Calculations on Y$_{5}$Mo$_{2}$S$_{12}$ [No. 12] with DFT-PBEsol yield an energy of formation of -1.57 eV/atom.
Calculations on Zr2TaTe6 [C2/m] with DFT (LDA) (remark: doubtful: it includes the strain energy of another functional's geometry) yield an energy of formation of -0.67 eV/atom.
Calculations on Sc2SbS [R-3m] with WC (remark: doubtful: it includes the strain energy of another functional's geometry) yield an energy of formation of -1.46 eV/atom.
With mBEEF, we obtain for orthorhombic palladium monogermanide an energy of formation of -0.58 eV/atom.
With SevenNet-0 (machine-learned potential), we obtain for Cu$_{8}$Ge [No. 139] an energy of formation of 0.00 eV/atom.
Calculations on Sr$_{2}$Zn$_{3}$GaSn$_{4}$ [No. 115] with PET-MAD-S 1.6 (machine-learned potential) yield an energy of formation of -0.39 eV/atom.
Calculations on SrRhO$_{3}$ [No. 74] with DFT-PBEsol yield an energy of formation of -1.71 eV/atom.
With vdW-DF-C09, we obtain for Bi2Te3-type In2Te3 [R-3m] an energy of formation of -0.28 eV/atom. As measured, In2Te3 (ZnS type, F-43m) has a formation enthalpy of -0.412 eV/atom (298 K).